Simulation summary

| compound | system | theory | remark | E<sub>th</sub> (thermochemical, 0 K) [eV] |
|---|---|---|---|---|
| the gas-phase dissociative electron attachment e⁻ + AlMe(NEtMe) → Al(NEtMe) + CH3⁻ | - | CCSD(T)//ωB97X-D3(BJ) | not checked against measurements | 1.58 |
| gas-phase DEA reaction BrF<sub>5</sub> + e⁻ → BrF<sub>4</sub>⁻ + F | - | PBE0-D3(BJ)//ωB97X-D3(BJ) | not checked against measurements | -2.89 |
| gas-phase dissociative ionization e⁻ + RhCp(CO)(NMe3) → Rh(CO)(NMe3) + Cp⁺ + 2 e⁻ | - | ωB97M-V//ωB97X-D3(BJ) | not checked against measurements | 11.29 |
| formation of the Ga(SiH<sub>3</sub>)⁺/SiH<sub>3</sub>⁻ ion pair in electron collisions with free Ga(SiH<sub>3</sub>)<sub>2</sub> molecules | - | ωB97M-V//ωB97X-D3(BJ) | not checked against measurements | 7.38 |
| the gas-phase dissociative electron attachment e⁻ + SnCl3(NEt2) → SnCl2(NEt2) + Cl⁻ | - | r²SCAN-D4//ωB97X-D3(BJ) | not checked against measurements | -0.43 |
| dissociative (e,2e) ionization of gas-phase Mo(O<sub>2</sub>CH) to Mo⁺ and neutral O<sub>2</sub>CH | - | r²SCAN-D4//ωB97X-D3(BJ) | not checked against measurements | 10.88 |
| gas-phase dissociative ionization e⁻ + i-C3F7OCH3 → CH3OC(CF3)2 + F⁺ + 2 e⁻ | parent molecule: heptafluoroisopropyl methyl ether | B2GP-PLYP-D3(BJ)//ωB97X-D3(BJ) | this method's mean absolute error is over its lab check's limit | 22.00 |
| gas-phase dissociative electron attachment e⁻ + GeH3(OMe) → GeH2(OMe) + H⁻ | - | ωB97M-V//ωB97X-D3(BJ) | not checked against measurements | 2.71 |
| ion-pair production of [CH<sub>2</sub>NH<sub>2</sub>]⁺ and [CH<sub>2</sub>NH<sub>2</sub>]⁻ from H<sub>2</sub>NCH<sub>2</sub>CH<sub>2</sub>NH<sub>2</sub> by electron impact in the gas phase | parent molecule: ethylenediamine | PBE0-D3(BJ)//ωB97X-D3(BJ) | not checked against measurements | 10.12 |
| gas-phase DEA reaction TaOI<sub>2</sub> + e⁻ → TaOI + I⁻ | - | B2GP-PLYP-D3(BJ)//ωB97X-D3(BJ) | not checked against measurements; a ground state's spin is unsure | 1.02 |
| the gas-phase ion-pair formation e⁻ + Ir(O)H2 → IrH2⁺ + O⁻ + e⁻ | - | CCSD(T)//ωB97X-D3(BJ) | not checked against measurements; some of this molecule's thresholds have a large triples correction | 11.90 |
| gas-phase dissociative ionization e⁻ + CuCp(N2) → CuCp + N2⁺ + 2 e⁻ | - | ωB97M-V//ωB97X-D3(BJ) | not checked against measurements | 16.88 |
| gas-phase dissociative ionization e⁻ + BMe2(CH2tBu) → BMe(CH2tBu) + CH3⁺ + 2 e⁻ | - | r²SCAN-D4//ωB97X-D3(BJ) | not checked against measurements | 14.09 |
| reaction W(CO)<sub>3</sub>(PH<sub>3</sub>)(g) + e⁻ → W(CO)<sub>2</sub>(PH<sub>3</sub>)⁻(g) + CO(g) | - | r²SCAN-D4//ωB97X-D3(BJ) | not checked against measurements | 1.06 |
| gas-phase dissociative electron attachment e⁻ + BMe2(SiCl3) → BMe(SiCl3)⁻ + CH3 | - | ωB97M-V//ωB97X-D3(BJ) | not checked against measurements | 2.86 |
| the gas-phase dissociative ionization e⁻ + RhCp(CO)(NMe3) → RhCp(CO)⁺ + NMe3 + 2 e⁻ | - | B2GP-PLYP-D3(BJ)//ωB97X-D3(BJ) | not checked against measurements | 8.48 |